DFT results

pristine Mo(110), reaction Et2S → C4H9S* + H* (by C-H scission; Et2S = diethyl sulfide), lateral cell area: 1.12 nm² by rev-vdW-DF2//r2SCAN+rVV10 (remark: not checked against measurements) -> ΔE, separated reactants → adsorbed products, annealed surface -2.54 eV
amorphous SiO2 with 4.1×10¹⁴ OH/cm², reaction O-H* + SiH3(nBu) → O-SiH2(nBu)* + H2 (SiH3(nBu) = butylsilane), lateral cell area: 1.45 nm² by ωB97M-V//r2SCAN+rVV10 (remark: not checked against measurements; one patch of a glass that a learned potential made; the slab has a lower form) -> reaction energy from the separated reactants to the adsorbed products -1.44 eV, reaction energy between isolated reactants and isolated products -1.40 eV, energy cost of desorbing the volatile by-product 0.04 eV
reaction of adsorbed NH with adsorbed O to form adsorbed OH and adsorbed N on ruthenium (10-15) by rev-vdW-DF2 (remark: not checked against measurements) -> energy of reaction with all species adsorbed separately 0.15 eV